Simulation summary

Within PBE+D3(BJ), a neutral Hf vacancy (site 4 of 4) in Hf4S2Se3Te3 (P3m1) (36-atom cell) is found to have a density of states within about 0.4 eV of the Fermi level of 0.179 states/eV per atom.
Within LAK, C15 Al2Ca is found to have a density of states within about 0.4 eV of the Fermi level of 0.470 states/eV per atom.
Zn4Na4AsPSb2 (I4mm) was studied in PBEsol (remark: doubtful), where its density of states within about 0.4 eV of the Fermi level equals 0.067 states/eV per atom.
Ru2B3 (P63/mmc) was studied in r²SCAN+rVV10, where its density of states within about 0.4 eV of the Fermi level equals 0.200 states/eV per atom.